CoZn7 (space group Fm-3m) was studied in r2SCAN meta-GGA, where its μ0M equals 0.12 T and its spin polarisation P(EF) equals -48 %.
Cu2CdSnSeS3 (space group Cm) was studied in r²SCAN shifted to the HSE06 gap, where its refractive index along the b axis at 589 nm equals 3.06, its refractive index at 589 nm in a direction 3° from the a axis equals 3.09 and its n (λ = 589 nm, E nearly ⊥ ab) equals 3.27.
Sc4SiC2S (space group P-6m2) was studied in r2SCAN meta-GGA, where its ωp equals 3.52 eV, its square root of the mean-square Fermi velocity equals 9.43 ×10⁵ m/s, its bulk resistivity × electron mean free path equals 37.6 ×10⁻¹⁶ Ω m², its minimum plasma frequency equals 0.08 eV, its plasma frequency along the direction where it is highest equals 4.31 eV and its figure of merit ρλ along the optimal transport axis equals 25.1 ×10⁻¹⁶ Ω m².
Cs2Ce2ZrSe6 (space group C2/m) was studied in r²SCAN+rVV10 shifted to the HSE06 gap, where its zero-frequency electronic refractive index equals 2.13, its ε_inf equals 4.53, its refractive index n (λ = 589 nm) equals 2.21, its long-wavelength birefringence equals 0.135, its birefringence at 589 nm equals 0.168 and its threshold energy for direct absorption of 1 per micrometer equals 2.84 eV.
Within r2SCAN meta-GGA, LaAgAsO (space group P4/nmm) is found to have an unscreened Drude ħω_p of 2.75 eV, a smallest principal value of unscreened ħω_p of 1.68 eV, a lowest plasmon energy of 1.60 eV, a transparency window width above the plasmon energy of 0.91 eV, a solar absorptance of an opaque sample of 60 % and a visible light transmission (VLT) through a 10 nm film of 81 %.
Sr5Ca3Mn7TiO24 (space group Cm) was studied in r²SCAN+U, where its computed energy gap equals 1.0 eV.
Within r2SCAN meta-GGA, YPt7Sn2P2 (space group I4/mmm) is found to have a ρλ figure of merit along the worst transport axis of 29.2 ×10⁻¹⁶ Ω m².
Within r²SCAN+rVV10, C10H6Br2O2S3 (space group P-1) is found to have an electron density-of-states effective mass of 6.3 m0, a CB effective density of states at 300 K of 4e+20 cm^-3, an energy separation to the next conduction band of 0.02 eV, a hole effective mass mh* of 9.6 m0, a density of states effective mass of holes of 7.1 m0 and an effective valence band density of states (300 K) of 4.7e+20 cm^-3.
Sc2Pd4Al3 (space group Cmce) was studied in r2SCAN meta-GGA, where its Sc-site Vzz equals 1.57 ×10²¹ V/m², its (Vxx − Vyy)/Vzz at the Sc site equals 0.60, its Sc quadrupolar coupling constant CQ (absolute value) equals 8.33 MHz and its highest NQR transition frequency for Sc equals 1.72 MHz.
Within r2SCAN meta-GGA, Cr2Mn3Al (space group P4/mmm) is found to have a volume scaling exponent of the magnetic moment of 0.98 and a modulus of hydrostatic compression of 78.6 GPa.
Ga8Ge (space group Fmmm) was studied in r2SCAN meta-GGA, where its optical reflectivity R at 450 nm equals 87 %, its optical reflectivity R at 550 nm equals 87 %, its optical reflectivity R at 633 nm equals 88 % and its optical reflectivity R at 650 nm equals 88 %.
GdPdIn (space group P-62m) was studied in r2SCAN meta-GGA (remark: metallic, and in good metals electrons carry most of the heat), where its Pugh ratio (K/G) equals 2.81, its speed of longitudinal sound waves equals 3.80 km/s, its transverse speed of sound equals 1.87 km/s, its Debye velocity equals 2.10 km/s, its T_Debye equals 222 K and its minimum phonon thermal conductivity equals 0.53 W/m·K.
Within r2SCAN meta-GGA, HfRhPt2 (space group P4/mmm) is found to have a 11 component of the elastic stiffness tensor in Voigt notation of 373 GPa, a 12 component of the elastic stiffness tensor in Voigt notation of 184 GPa, a 13 component of the elastic stiffness tensor in Voigt notation of 190 GPa, a 33 component of the elastic stiffness tensor in Voigt notation of 375 GPa, a 44 component of the elastic stiffness tensor in Voigt notation of 145 GPa and a 66 component of the elastic stiffness tensor in Voigt notation of 145 GPa.
Sc5NiAu4 (space group P4/mmm) was studied in r2SCAN meta-GGA, where its computed Eg^SOC equals 0.00 eV.
Within r2SCAN meta-GGA, Ti2PdCu2Zn2 (space group R-3m) is found to have a shortest Ti–Ti distance of 2.49 Å, a dNN(Cu–Zn) of 2.51 Å and a dNN(Pd–Zn) of 2.60 Å.
Within r2SCAN meta-GGA, KCuScF6 (space group C2) is found to have an electron density-of-states effective mass of 17 m0, a CB effective density of states at 300 K of 1.8e+21 cm^-3, a spacing of the two lowest conduction bands in the spin channel of the CBM of 3.36 eV, a ΔE from CBM to opposite-spin CBM of 3.40 eV, a density of states effective mass of holes of 19 m0 and an effective valence band density of states (300 K) of 2.1e+21 cm^-3.
Within r2SCAN meta-GGA, V2Zn (space group Fmmm) is found to have an average atomic basin volume of vanadium from Bader analysis of 12.5 Å³ and an average atomic basin volume of zinc from Bader analysis of 15.1 Å³.
Within r²SCAN+U, MgMn2F6 (space group R-3) is found to have a ∂Eg/∂p of 4.3 meV/GPa, a computed band-gap deformation potential dE_g/d ln V of -0.08 eV, a computed direct-gap volume deformation potential aV of 0.07 eV, a volume scaling exponent of the magnetic moment of 0.00 and a modulus of hydrostatic compression of 18.5 GPa.
Within r²SCAN shifted to the HSE06 gap, BaCu(CO3)F2 (space group Pbcm) is found to have a zero-frequency electronic refractive index of 1.66, an ε_inf of 2.77, a refractive index n (λ = 589 nm) of 1.68, a long-wavelength birefringence of 0.144, a birefringence at 589 nm of 0.163 and an Abbe number Vd of 45.
Cs2KAcCl6 (space group P21/c) was studied in r²SCAN+rVV10, where its computed minimum direct band gap equals 6.06 eV and its computed Eg^SOC equals 5.98 eV.
Ba3In2Ge4 (space group C2/m) was studied in r2SCAN meta-GGA, where its Ge 4s orbital occupancy per atom equals 1.5, its EF-referenced center of mass of the occupied Ge 4s partial DOS equals -8.51 eV, its Ge 4p orbital occupancy per atom equals 3.2 and its EF-referenced center of mass of the occupied Ge 4p partial DOS equals -2.62 eV.
Within r²SCAN+rVV10, Fr2RaI4 (space group C2/m) is found to have an average atomic basin volume of francium from Bader analysis of 46.5 Å³, an average atomic basin volume of radium from Bader analysis of 34.2 Å³ and an average atomic basin volume of iodine from Bader analysis of 59.6 Å³.
Within r2SCAN meta-GGA, La3Rh2Cu2Si4 (space group Immm) is found to have an atomic volume of 19 A^3/atom.
Within r²SCAN+rVV10, BaAuScTe3 (space group P21/m) is found to have a conduction-band effective mass of 0.47 m0.